DFT results

We ran DFT (r2SCAN) on Nb4H7 [P-43m] and found that its density is 6.83 g/cm³, its energy above competing phases is 3 meV/atom, its cohesive energy is 4.09 eV/atom and its states at Fermi level is 0.29 per eV per atom. We ran DFT (PBE) on Al8Fe9Ce2 [R-3m] and found that its density is 5.89 g/cm³, its energy above competing phases is 70 meV/atom, its cohesive energy is 4.52 eV/atom and its states at Fermi level is 0.94 per eV per atom.